## Ti<sub>2</sub>Zr<sub>2</sub>HfN<sub>5</sub> (R3m, no. 160), -0.75% isotropic strain within the (0001) plane
DFT (PBE) results
density of states within about 0.2 eV of the Fermi level: 0.357 states/eV per atom

## GaIn<sub>3</sub>Se<sub>4</sub> (I-42m, no. 121), in the In<sub>3</sub>GaTe<sub>4</sub> lattice
DFT-LDA results
remark: doubtful: the gap is so narrow that the bands may be crossed or inverted
calculated smallest direct gap: 0.079 eV

## antifluorite Na<sub>2</sub>Se
DFT-LDA results
remark: doubtful
hole mass (harmonic mean over directions): 0.662 m_e

## Ti<sub>3</sub>HfO<sub>8</sub> (P2, no. 3)
PBE+U results
calculated band gap: 3.0 eV

## Sn<sub>2</sub>CuPt (P-3m1, no. 164), +1.6% equibiaxial strain in (0001), other strain components zero
DFT (PBE) results
density of states within about 0.2 eV of the Fermi level: 0.402 states/eV per atom
mean Fermi velocity: 8.518 10⁵ m/s

## Ga<sub>3</sub>PAs<sub>2</sub> (Cm, no. 8), +2% strain applied along the [010] axis
DFT (PBE) results
volume: 23 Å³ per atom

## GeSi<sub>5</sub>N<sub>8</sub> (Pm, no. 6), +2.4% equibiaxial strain in (010), other strain components zero
HSE06@PBE results
calculated smallest direct gap: 5.372 eV

## Ni2Cu3Al3 (P-6m2)
DFT-LDA results
remark: doubtful: it includes the strain energy of another functional's geometry
formation energy: -0.3 eV per atom

## Pt<sub>3</sub>CoSi<sub>8</sub> (R-3m, no. 166)
SCAN results
formation energy: -0.6 eV per atom

## InLi (Pm-3m, no. 221)
DFT (PBEsol) results
remark: doubtful
density of states within about 0.2 eV of the Fermi level: 0.294 states/eV per atom
mean Fermi velocity: 12.33 10⁵ m/s

## InB2N3 (Cmc21), +0.75% biaxial strain in the (100) plane
DFT (PBEsol) results
lowest optical phonon at the zone centre (negative if imaginary): 86.70 cm⁻¹

## Pt<sub>2</sub>GeSi (P2<sub>1</sub>/m, no. 11)
DFT (PBEsol) results
formation energy: -0.6 eV per atom

## GdMn2F8 (I-42m)
PBE+U results
largest spin moment on one atom: 6.850 μB

## breithauptite (NiSb)
DFT (PBEsol) results
density of states within about 0.2 eV of the Fermi level: 0.514 states/eV per atom
mean Fermi velocity: 6.678 10⁵ m/s
melting point: 1298 K
expt.: melting point = 1147 °C, or 1420 K (hexagonal)

## PdNi3Si4 (Pm), -2% uniaxial strain along [001]
DFT (PBEsol) results
volume: 12 Å³ per atom

## VNbN<sub>2</sub> (Imm2, no. 44)
r2SCAN meta-GGA results
density of states within about 0.4 eV of the Fermi level: 0.147 states/eV per atom
energy relative to the Pmm2 order: -21.27 meV/atom

## PbSi7C4Ge4 (P3m1), at 2.5 GPa
DFT (PBEsol) results
volume: 15 Å³ per atom

## Magnéli phase V<sub>5</sub>O<sub>9</sub> (P-1, no. 2), +2.4% isotropic strain within the (001) plane
DFT (PBEsol) results
longest distance from V to its first shell of neighbours: 2.121 Å
strain normal to the (001) plane: -1.889 %

## Zn<sub>2</sub>CdSe<sub>3</sub> (P3m1, no. 156), +1.5% strain applied along the [11-20] axis
DFT-LDA results
electron effective mass: 0.06 electron masses

## In2PSb (R3m)
DFT (PBE) results
remark: doubtful: differences from other cells or methods may come from unequal k-meshes, smearings or other settings; without LO-TO splitting
highest zone-center phonon: 281 cm⁻¹

## Al<sub>3</sub>Co<sub>3</sub>TaTi (Pmm2, no. 25), under 4.5 GPa pressure
DFT-LDA results
density of states within about 0.2 eV of the Fermi level: 0.902 states/eV per atom

## Al<sub>4</sub>ZnMnTe<sub>8</sub> (C2, no. 5)
DFT (PBEsol) results
electron effective mass: 0.51 electron masses

## BaCaNb2O6 (P4/mmm), -2% (001) biaxial strain
DFT (PBEsol) results
calculated band gap: 0.0 eV

## ScInN2 (R-3m)
mBJ results
hole mass (harmonic mean over directions): 0.485 m_e